First-principles data

HSE06 predicts that tetragonal Y5Ir2Sb (I4/mcm) has an average DOS within approximately ±0.4 eV of the Fermi level of 0.672 states/eV per atom.